Calculated properties

Crystal	Symmetry	Case	Method	Remark	Result
HfN	Fm-3m	neutral N-site vacancy, removed N referred to the pure element	PBEsol on rescaled r²SCAN geometries	not checked against measurements	defect formation enthalpy ΔHf 3.35 eV
bare copper(111)	-	reaction Ta(NMe2)5 → C10H29N5Ta* + H* (by C-H scission; Ta(NMe2)5 = pentakis(dimethylamido)tantalum) at a full inhibitor layer of butanethiol (bound by BuSH → C4H9S* + ½ H2; 6.1 per nm²), 1.48 nm² cell, gas at 10 Pa	transition-state theory on optB88-vdW//r²SCAN+rVV10	not checked against measurements; a surface atom is drawn up, over an unknown barrier; from a constrained structure, not a true saddle; with estimated vibrations	log10 of the rate constant from the adsorbed state in s⁻¹ at 250 °C -31.2
gaseous MoH(O)(OSi(OSiH3)3)Br2	-	-	ωB97X-D3(BJ)	-	net dipole moment 2.34 D
aqueous cleavage of the Si-O bond of Si(CH3)2(CH2OC(O)(C(CH3)(=CH2)))-OCH2CH3 by OH⁻	-	3 further explicit waters, etchant at 1 mol/L, associative path	ωB97M-V/SMD//B3LYP-D4	this method missed its lab check; the change with temperature is unreliable	largest free energy barrier at 80 °C measured from the reactants or any preceding minimum 66.7 kJ/mol; log10 of the Eyring rate constant per bond (s⁻¹) at 80 °C and 1 M etchant 3.0
wurtzite Al0.67Sc0.33N with Ga on 8.33% of the cation sites	-	(0001) film at 0% biaxial strain, one quasi-random Al28Sc16Ga4N48 cell, single domain	r²SCAN+rVV10	this method missed its lab check	piezoelectric modulus d33,f of a laterally clamped film along the surface normal 11.63 pm/V
the aqueous oxidation of the Si-Si bond of Si(SiH3)2(OH)-SiH3 (a cluster model of silicon) by peracetic acid	-	3 further explicit waters, etchant at 1 mol/L, multistep oxidation	PBE0-D3(BJ)/SMD//B3LYP-D4	this method missed its lab check	largest free energy barrier at 25 °C measured from the reactants or any preceding minimum 85.9 kJ/mol; log10 of the Eyring rate constant per bond (s⁻¹) at 25 °C and 1 M etchant -2.2
gaseous InMe2(OH)	-	name: hydroxodimethylindium	ωB97M-V//ωB97X-D3(BJ)	-	C 2p component of the MO emptied upon vertical ionization 68 %; O 2p component of the MO emptied upon vertical ionization 13 %; In 5p component of the MO emptied upon vertical ionization 7 %; H 1s component of the MO emptied upon vertical ionization 4 %; r_rms of the orbital vacated on vertical ionisation 2.1 Å
gas-phase oxidative addition Ir(MeCp) + CH4 → IrH(MeCp)(CH3)	-	-	PW6B95-D3(BJ)//ωB97X-D3(BJ)	the same calculation in ωB97M-V missed its lab check on activation energies; DFT didn't confirm the whole path; strong spin-orbit coupling is left out	relative enthalpy of the triplet transition state for step 2 of 2 at 298 K (separated reactants = 0) -58.5 kJ/mol